First-principles data

Compound	Symmetry	Theory	Result
Tl2ICl	R-3m	DD-r2SCANH with spin-orbit coupling	excess of the least direct gap over the band gap by DD-r2SCANH 0.00 eV
LiReO4·H2O	No. 2	r2SCAN meta-GGA	magnetic moment 0.00 μB per atom
Ba3Au2O6	Pmmm	HSE06 hybrid DFT	theoretical least direct gap 3.57 eV
CaInAl	Pnma	r2SCAN, from the optical spectrum	plasma energy of the free electrons 3.39 eV